Compound; Symmetry; Theory; Remark; ΔH_f [eV atom⁻¹]
Ta3Ti3WCo5; Imm2; mBEEF; doubtful: it includes the strain energy of another functional's geometry; -0.3
Fe6CoPt; P4/mmm, tetragonal; PET-OMat-S (machine-learned potential); -; -0.1